1. SrCaMg2Si2 [P-3m1]: DFT (r2SCAN) colour parameter L* 78, redness (a*) -1, CIELAB b* 4, chroma C* 4
2. CsCl-type AuGd: DFT (r2SCAN) colour parameter L* 77, redness (a*) -9, CIELAB b* 21, chroma C* 23
3. Cs2AgPbF6 [Fm-3m]: DFT (r2SCAN) colour parameter L* 7, redness (a*) 30, CIELAB b* -13, chroma C* 33
4. ScZr3In4 [P4/mmm]: DFT (r2SCAN) colour parameter L* 74, redness (a*) 1, CIELAB b* 0.00, chroma C* 1
5. Co6FeMo [#123]: DFT (r2SCAN) colour parameter L* 85, redness (a*) 0.00, CIELAB b* 3, chroma C* 3
6. GeSrZn [#187]: DFT (r2SCAN) colour parameter L* 75, redness (a*) -5, CIELAB b* 21, chroma C* 22
7. Al8Ga3 [#12]: DFT (r2SCAN) colour parameter L* 96, redness (a*) 0.00, CIELAB b* -1, chroma C* 1
8. AuMg11Sr [#12]: DFT (r2SCAN) colour parameter L* 92, redness (a*) 0.00, CIELAB b* 0.00, chroma C* 0.00
9. In8IrY2 [#123]: DFT (r2SCAN) colour parameter L* 84, redness (a*) -1, CIELAB b* 0.00, chroma C* 1
10. lanthanum manganese oxide [#194]: r²SCAN+U colour parameter L* 45, redness (a*) -1, CIELAB b* -2, chroma C* 2
11. CuIrSc3 [#63]: DFT (r2SCAN) colour parameter L* 71, redness (a*) 3, CIELAB b* 11, chroma C* 11
12. Ag2AlMgSr [#119]: DFT (r2SCAN) colour parameter L* 91, redness (a*) -1, CIELAB b* 12, chroma C* 12
13. Cr7Mo6 [#166]: DFT (r2SCAN) colour parameter L* 82, redness (a*) 1, CIELAB b* -1, chroma C* 2
14. GeIrSe4 [C2/m]: r²SCAN+rVV10 colour parameter L* 67, redness (a*) -2, CIELAB b* -1, chroma C* 2
15. AuBiMg2Pd4 [#166]: DFT (r2SCAN) colour parameter L* 77, redness (a*) 3, CIELAB b* 4, chroma C* 5
16. Ti2NbTe [P4/mmm]: DFT (r2SCAN) colour parameter L* 77, redness (a*) -3, CIELAB b* 4, chroma C* 5
17. Y4ZrAs5 [I4/m]: DFT (r2SCAN) colour parameter L* 68, redness (a*) -1, CIELAB b* 0.00, chroma C* 1
18. AgAl3Ge4Sr2 [#115]: DFT (r2SCAN) colour parameter L* 77, redness (a*) -1, CIELAB b* -3, chroma C* 3
19. Co3Pt3Ti2 [#47]: DFT (r2SCAN) colour parameter L* 85, redness (a*) 0.00, CIELAB b* 1, chroma C* 1
20. AlNi7P2Sb2 [#139]: DFT (r2SCAN) colour parameter L* 83, redness (a*) 3, CIELAB b* 3, chroma C* 4
21. KCu4S3 [P4/mmm]: DFT (r2SCAN) colour parameter L* 51, redness (a*) -5, CIELAB b* 3, chroma C* 6
22. La3Pd4Ag2 [C2/m]: DFT (r2SCAN) colour parameter L* 73, redness (a*) 2, CIELAB b* 0.00, chroma C* 2
23. HfPd5 [#65]: DFT (r2SCAN) colour parameter L* 79, redness (a*) -2, CIELAB b* -4, chroma C* 4
24. As3La2LiRh4 [#115]: DFT (r2SCAN) colour parameter L* 73, redness (a*) 3, CIELAB b* -3, chroma C* 4
25. YCu2F8 [I422]: DFT (r2SCAN) colour parameter L* 33, redness (a*) -4, CIELAB b* 1, chroma C* 4
26. CuAg2Zn3 [C2/m]: DFT (r2SCAN) colour parameter L* 88, redness (a*) 2, CIELAB b* 4, chroma C* 5
27. AgBaCuSb2 [#119]: r²SCAN+rVV10 colour parameter L* 75, redness (a*) 1, CIELAB b* 0.00, chroma C* 1
28. Cu2Ga2LaY [#164]: DFT (r2SCAN) colour parameter L* 74, redness (a*) 1, CIELAB b* 6, chroma C* 6
29. MgPPd5 [#123]: DFT (r2SCAN) colour parameter L* 82, redness (a*) 1, CIELAB b* 3, chroma C* 3
30. MoTa2Te6 [#12]: r²SCAN+rVV10 colour parameter L* 69, redness (a*) -2, CIELAB b* 0.00, chroma C* 2
31. Ga2Ti3V [#164]: DFT (r2SCAN) colour parameter L* 78, redness (a*) 0.00, CIELAB b* 0.00, chroma C* 1
32. Al2CuY3 [#123]: DFT (r2SCAN) colour parameter L* 80, redness (a*) -4, CIELAB b* 0.00, chroma C* 4